When the reaction O-Ti(NMe2)3* + H2O → O-Ti(NMe2)2(OH)* + HNMe2 (co-reactant's ligand exchange; following O-H* + Ti(NMe2)4 → O-Ti(NMe2)3* + HNMe2; the grafted Ti is bonded to two O of the surface) on amorphous InGaZnO4 with 6.9 OH per nm² (1.16 nm² cell) is calculated with transition-state theory on rev-vdW-DF2//r2SCAN+rVV10 (remark: r2SCAN+rVV10 missed its lab check on barriers; a higher saddle may lie on the way; one patch of a glass that a learned potential made; the products lie above the transition state), the base-10 logarithm of the per-site rate (s⁻¹, per free site) of barrier crossing from the gas at 1 Torr and 200 °C is 3.2, the base-10 logarithm of the per-site rate (s⁻¹, per free site) of barrier crossing from the gas at 1 Torr and 300 °C is 2.9, the base-10 logarithm of the per-site rate (s⁻¹, per free site) of barrier crossing from the gas at 1 Torr and 400 °C is 2.7, the log₁₀ of the first-order rate constant for reaction from the adsorbed state, in s⁻¹, at 100 °C is 2.9, the log₁₀ of the first-order rate constant for reaction from the adsorbed state, in s⁻¹, at 200 °C is 4.9 and the log₁₀ of the first-order rate constant for reaction from the adsorbed state, in s⁻¹, at 300 °C is 6.1.
When the reaction La* + 3 F* + 2 CO(g) → La vacancy + LaF3(CO)2(g) at a top La atom (originally bonded to 9 F) on LaF3(0001) (1.33 nm² cell) is calculated with r2SCAN+rVV10 (remark: not checked against measurements), the overall reaction energy per removed atom is 5.66 eV.